We ran HSE06 hybrid DFT on a neutral Zr vacancy defect (7-fold site) in Pb$_{3}$Zr$_{5}$Te (P6$_{3}$/mcm, No. 193) (36-atom cell) and found that its D(E) averaged from about 0.4 eV below to about 0.4 eV above E$_{F}$ is 0.416 states/eV per atom.
We ran HSE06 hybrid DFT on Hf substituting for Zr (site 3 of 5) in ScZr12Zn3 (P4/mmm) (1 in 24) and found that its D(E) averaged from about 0.4 eV below to about 0.4 eV above E$_{F}$ is 0.824 states/eV per atom.
We ran r²SCAN+rVV10 on Pb on the Ta site in In$_{2}$NbTa$_{2}$Se$_{6}$ (C2, No. 5) (1 in 6) and found that its D(E) averaged from about 0.4 eV below to about 0.4 eV above E$_{F}$ is 0.256 states/eV per atom.
We ran DFT (PBEsol) on a neutral Ni vacancy defect in Ni$_{2}$PdSi$_{2}$ (P4/mbm, No. 127) (30-atom cell) and found that its D(E) averaged from about 0.4 eV below to about 0.4 eV above E$_{F}$ is 0.200 states/eV per atom.
We ran MGGAC on Zn$_{3}$Cu$_{4}$ (R$\bar{3}$, No. 148) and found that its D(E) averaged from about 0.4 eV below to about 0.4 eV above E$_{F}$ is 0.250 states/eV per atom.
We ran DFT (PBEsol) on Ta on the Ni site in nickel aluminum oxide (NiAl$_{2}$O$_{4}$) (I4$_{1}$/amd, No. 141) (1 in 4) and found that its D(E) averaged from about 0.4 eV below to about 0.4 eV above E$_{F}$ is 0.314 states/eV per atom, its spin polarisation near the Fermi level is -82.78 %, its total spin magnetic moment of the cell is 3 μB and its max. atomic spin moment m$_{s}$ is 1.229 μB.
When Ir$_{2}$TaZr (P4/mmm, No. 123) is calculated with r²SCAN+rVV10, the D(E) averaged from about 0.4 eV below to about 0.4 eV above E$_{F}$ is 0.669 states/eV per atom.
We ran HSE12 on SnCuMgS$_{4}$ (Imma, No. 74) and found that its D(E) averaged from about 0.4 eV below to about 0.4 eV above E$_{F}$ is 0.519 states/eV per atom.
When ZnAuZrSc (P4mm, No. 99) is calculated with HSE12s, the D(E) averaged from about 0.4 eV below to about 0.4 eV above E$_{F}$ is 0.695 states/eV per atom.
When As on the N site in MoTaN (P4/nmm, No. 129) (6.25% As) is calculated with HSE06 hybrid DFT, the D(E) averaged from about 0.4 eV below to about 0.4 eV above E$_{F}$ is 0.230 states/eV per atom.
When Mg8In (I4/mmm) is calculated with r2SCAN meta-GGA, the D(E) averaged from about 0.4 eV below to about 0.4 eV above E$_{F}$ is 0.370 states/eV per atom.
We ran r²SCAN+D3(BJ) on a neutral Zn vacancy in Sc2Zn3Al (P63/mmc) (36-atom cell) and found that its D(E) averaged from about 0.4 eV below to about 0.4 eV above E$_{F}$ is 0.710 states/eV per atom.
When Nb on the Rh site in RhPdSe$_{3}$ (R$\bar{3}$, No. 148) (1 in 6) is calculated with optB88-vdW, the D(E) averaged from about 0.4 eV below to about 0.4 eV above E$_{F}$ is 0.576 states/eV per atom.
We ran r2SCAN meta-GGA on the neutral Li interstitial in Zr$_{6}$Ba$_{2}$O$_{13}$ (C2/m, No. 12) (42-atom cell) and found that its D(E) averaged from about 0.4 eV below to about 0.4 eV above E$_{F}$ is 0.230 states/eV per atom.
We ran HSE06 hybrid DFT on neutral antisite Mo on the Ga sublattice (10-fold site) in Ga$_{5}$MoSc$_{2}$ (I4mm, No. 107) (32-atom cell) and found that its D(E) averaged from about 0.4 eV below to about 0.4 eV above E$_{F}$ is 0.286 states/eV per atom.
We ran DFT (PBEsol) on Mo substituting for Hf in Hf2Zr3CrN6 (P-3m1) (1 in 6) and found that its D(E) averaged from about 0.4 eV below to about 0.4 eV above E$_{F}$ is 0.307 states/eV per atom, its spin polarisation near the Fermi level is -12.24 % and its max. atomic spin moment m$_{s}$ is 1.805 μB.